First-principles data

DFT (r2SCAN) predicts that Y2Ir2Si (space group C2/c) has a magnetic moment of 0.00 μB/atom.

the study of doping limits (r2SCAN, against HSE06's band edges) gives CdZn4Se5 (space group I-4) a p-type Fermi-level pinning energy above the valence-band maximum of -0.39 eV, an upper limit of the Fermi level under n-type doping, measured down from the CBM of -0.28 eV and a max(n-type doping limit below CBM, p-type doping limit above VBM) of -0.28 eV.

hybrid DFT (HSE06) predicts that Bi2Mg4O9 (space group P3c1) has a formation enthalpy of -1.83 eV/atom.

DFT (r2SCAN) predicts that ScHf4TaGe4 (space group P4/m) has a shear modulus μ of 89 GPa and an elastic modulus of 221 GPa.

DFT (r2SCAN) predicts that a (20-21)-oriented surface of HoY3 (space group P6_3/mmc) has a specific surface energy of 1.02 J/m2.

As measured, CsSnS3 (P-1) has a band gap of 2.44 eV (triclinic). DD-r2SCANH with spin-orbit coupling gives CsSnS3 (space group P-1) a calculated bandgap energy of 3.61 eV.

DFT (r2SCAN) predicts that Cr4SiS8 (space group F-43m) has a bulk modulus K of 69 GPa.

DFT (r2SCAN) predicts that Sr5Mn5O13 (space group P4/m) has a magnetic moment of 0.00 μB/atom.

DFT (r2SCAN) predicts that NiRuCuSi (space group F-43m) has a crystal density of 8.96 g/cc, a formation energy with respect to competing phases of 101 meV atom⁻¹, a crystal binding energy relative to isolated atoms of 5.17 eV/atom and an electronic density of states at the Fermi level N(E_F) of 0.44 per eV per atom.

DFT (PBEsol) gives FeGe2 (space group I4/mcm) a volume of 13.7 Å³ per atom.

DFT (r2SCAN) gives the (101) surface of Ba2CoSi2O7 (space group P-421m) an ionisation energy of 3.52 eV.

DFT (r2SCAN) predicts that HfCo2Si2 (space group I4/mmm) has a formation enthalpy of -0.69 eV/atom.

DFT (r2SCAN) gives a (001)-oriented surface of NbRuB (space group Pmma) a work function of 4.82 eV.

DFT (r2SCAN) predicts that Ca2Mg2Zn15 (space group R-3m) has a magnetic moment of 0.00 μB/atom.

r2SCAN+rVV10 gives Cd31Be8TaTe40 (space group P1) a shear modulus μ of 16 GPa and an elastic modulus of 44 GPa.

hybrid DFT (HSE06) gives antifluorite Rb2O (space group Fm-3m) a calculated bandgap energy of 2.64 eV.

r2SCANh predicts that Ga24Al7SbN32 (space group P1) has a volume of 11.2 Å³ per atom.

DFT (r2SCAN) predicts that a (111)-oriented surface of Sm2RhGe3 (space group Fmmm) has a specific surface energy of 1.00 J/m2.

DFT (r2SCAN) gives CsPaO3 (space group Pm-3m) a volume of 17.4 Å³ per atom.

hybrid DFT (HSE06) predicts that α-Sr3(PO4)2 has a calculated bandgap energy of 7.54 eV.

DFT (r2SCAN) gives Zr8C3O2 (space group C2/m) a crystal density of 6.61 g/cc, a formation energy with respect to competing phases of 76 meV atom⁻¹, a crystal binding energy relative to isolated atoms of 7.06 eV/atom and an electronic density of states at the Fermi level N(E_F) of 0.50 per eV per atom.

DFT (r2SCAN) predicts that a (11-1)-oriented surface of B-Ta2O5 has a specific surface energy of 1.13 J/m2.

DFT (r2SCAN) gives the (102) surface of Zr4CuSi (space group P4/mcc) a specific surface energy of 1.98 J/m2.

r2SCAN+rVV10 predicts that KTaCl6 (space group R-3) has a shear modulus μ of 8 GPa and an elastic modulus of 21 GPa.